Computed values

BaPbSn2O6 (P4/mmm), -0.5% uniaxial strain along [100]; SevenNet-l3i5 (machine-learned potential); E(ε) − E(0): 0.243 meV/atom; uniaxial stress (tension positive): -1.097 GPa